{"formula": "TiSiC2", "sg": "P6_3mc", "case": "+1.6% uniaxial deformation along [0001], cell otherwise fixed", "xc": "GGA-PBE", "computed bandgap energy [eV]": 1.00}
{"formula": "SrCaHfTiO6", "sg": "F-43m", "case": "constrained to the SrCaHfZrO6 lattice", "xc": "PW91", "computed bandgap energy [eV]": 2.29}
{"formula": "TiTaMo2", "sg": "P4/mmm", "xc": "GGA-PBEsol", "computed bandgap energy [eV]": 0.00}
{"formula": "H2O", "sg": "P4_2nm", "case": "uniaxial strain ε = +1.2% along [001]", "xc": "HSE", "computed bandgap energy [eV]": 7.58, "measured": "unstrained H2O (ice, P63/mmc): optical gap 7.4 eV (ultraviolet absorption edge)"}